Simulation summary

| Formula | System | Method | Remark | Impurity scattering potential for holes (rms matrix element times cell volume) at q = 0.48 Å⁻¹ and 0.18 eV from the valence band edge [eV Å³] |
|---|---|---|---|---|
| bulk CdTe (F-43m) in which 3.12% of the tellurium sites are occupied by arsenic (impurity density 4.5×10²⁰ cm⁻³) | periodic dopant array, charge state q = 0, cell fixed to the undoped r2SCAN+rVV10 lattice, no SOC | HSE06 on r2SCAN geometries | not checked against measurements | 80 |